According to DFT-r2SCAN, ZrNiGe (P-62m) has a magnetic moment of 0.0 μB per atom.
At the rev-vdW-DF2 level, HfTeSe (P3m1) shows a magnetic moment of 0.0 μB per atom.